Calculated properties

rev-vdW-DF2 predicts that N* on Ir(111) in the presence of 2.5 adsorbed Me-amd per nm² (1.61 nm² cell, Me-amd: N,N'-dimethylacetamidinate) has a shortest bond from adsorbate N to surface Ir of 1.96 Å.